Simulation summary

Ru at the Co position in Ir₃Co intermetallic [P-6m2, no. 187] (1 out of 9) was studied in DFT-PBEsol, where its density of states within about 0.4 eV of the Fermi energy equals 1.168 states/eV per atom, its spin polarization P close to the Fermi level equals 0.98 %, its net μ_spin per cell equals 14.04 μ_B and its largest single-site spin moment (m_max) equals 1.683 μ_B.
Ba at the La position (next to 4 Fe and 10 Sn) in La₃Fe₂Sn₇ intermetallic [P2/m, no. 10] (1 out of 6) was studied in DFT-r2SCAN, where its density of states within about 0.4 eV of the Fermi energy equals 0.557 states/eV per atom, its spin polarization P close to the Fermi level equals -33.22 %, its net μ_spin per cell equals 8.389 μ_B and its largest single-site spin moment (m_max) equals 2.271 μ_B.
CaAg2Zn2 [I4/mmm] was studied in DFT (LDA), where its density of states within about 0.4 eV of the Fermi energy equals 0.440 states/eV per atom.
Er substituting for Hf (site 1 of 2) in Hf2TiVO8 [Pmmm] (1 in 6) was studied in DFT-r2SCAN, where its density of states within about 0.4 eV of the Fermi energy equals 0.118 states/eV per atom, its spin polarization P close to the Fermi level equals 35.25 %, its net μ_spin per cell equals 5 μ_B and its largest single-site spin moment (m_max) equals 2.932 μ_B.
A neutral Ca interstitial in Ca₂Ag₅Zn₂ intermetallic [P4/mmm, no. 123] (36 atoms/cell) was studied in r2SCAN+SOC, where its density of states within about 0.4 eV of the Fermi energy equals 0.377 states/eV per atom.
Within BEEF-vdW, Ga substituting for Si in Hf3Ni4Ge2Si2 [C2/m] (1 in 6) is found to have a density of states within about 0.4 eV of the Fermi energy of 0.402 states/eV per atom.
Sr₄Pd₆Cu₂SnSb₇ [Imm2, no. 44] (dopants far apart) was studied in r2SCAN+rVV10+SOC, where its density of states within about 0.4 eV of the Fermi energy equals 0.390 states/eV per atom.
Within DFT-HSE06, a neutral Cu-on-Zr antisite in Zr3NiCu2Al3 [P31m] (27-atom cell) is found to have a density of states within about 0.4 eV of the Fermi energy of 0.425 states/eV per atom.
Within DFT-PBEsol, a neutral Zn vacancy (site 2 of 2) in NiCu₇Zn₄ intermetallic [P-1, no. 2] (24 atoms/cell) is found to have a density of states within about 0.4 eV of the Fermi energy of 0.359 states/eV per atom.
Within DFT-PBEsol, a neutral O vacancy in quadruple perovskite YV₄Cu₃O₁₂ (40 atoms/cell) is found to have a density of states within about 0.4 eV of the Fermi energy of 0.426 states/eV per atom, a spin polarization P close to the Fermi level of 48.21 %, a net μ_spin per cell of 5.365 μ_B and a largest single-site spin moment (m_max) of 0.797 μ_B.
Within MS0, In substituting for Si (site 1 of 2) in HfWSi2C4 [P3m1] (1 in 8) is found to have a density of states within about 0.4 eV of the Fermi energy of 0.324 states/eV per atom.
Ge3SiC2 [P1] was studied in DFT-r2SCAN, where its density of states within about 0.4 eV of the Fermi energy equals 0.066 states/eV per atom.
Al at the Ta position in rock-salt tantalum carbide [Fm-3m, no. 225] (with 6.25% aluminum) was studied in r2SCAN+SOC, where its density of states within about 0.4 eV of the Fermi energy equals 0.311 states/eV per atom.
TiAgZn₆ intermetallic [P4/mmm, no. 123] was studied in r2SCAN+SOC, where its density of states within about 0.4 eV of the Fermi energy equals 0.343 states/eV per atom.
Within DFT-PBEsol, Ni substituting for Pt in PtPdCuSn [I-4m2] (1 in 8) is found to have a density of states within about 0.4 eV of the Fermi energy of 0.381 states/eV per atom.
In at the Fe position in FeIr₃ intermetallic [Pm-3m, no. 221] (1 out of 8) was studied in TM (remark: doubtful), where its density of states within about 0.4 eV of the Fermi energy equals 1.044 states/eV per atom, its net μ_spin per cell equals 21.28 μ_B and its largest single-site spin moment (m_max) equals 2.815 μ_B.
Within DFT-r2SCAN, a neutral Nb-on-Hf antisite (11-fold site) in Hf6NbSn2 [P31m] (27-atom cell) is found to have a density of states within about 0.4 eV of the Fermi energy of 0.653 states/eV per atom.
AgZn4 [I4/mmm] was studied in SOGGA (remark: doubtful), where its density of states within about 0.4 eV of the Fermi energy equals 0.264 states/eV per atom.
Within vdW-DF3-opt1, Nb₄RhPt₃ intermetallic [P4/mmm, no. 123] is found to have a density of states within about 0.4 eV of the Fermi energy of 0.731 states/eV per atom.
A neutral Ge vacancy in LaNiAl4Ge2 [R-3m] (32-atom cell) was studied in AM05, where its density of states within about 0.4 eV of the Fermi energy equals 0.300 states/eV per atom.
Within r2SCAN+SOC, Ti substituting for Nb (site 1 of 4) in Nb2W2CN3 [P3m1] (8.33% Ti) is found to have a density of states within about 0.4 eV of the Fermi energy of 0.231 states/eV per atom.
Sc₃TiN₄ (scandium titanium nitride) [Cmmm, no. 65] was studied in DFT-HSE06, where its density of states within about 0.4 eV of the Fermi energy equals 0.158 states/eV per atom.
Ta2Re2W3 [Cm] was studied in DFT-HSE06, where its density of states within about 0.4 eV of the Fermi energy equals 0.361 states/eV per atom and its alloy formation enthalpy from the C2/m parent compounds Ta₂W₅ and Ta₂Re₅ equals -71.86 meV per atom.
Ta3Nb9Cr4 [Pm-3m] was studied in DFT-r2SCAN, where its density of states within about 0.4 eV of the Fermi energy equals 1.177 states/eV per atom and its alloy formation enthalpy from the Fm-3m parent compounds Nb₃Cr and Ta₃Cr equals 16.23 meV per atom.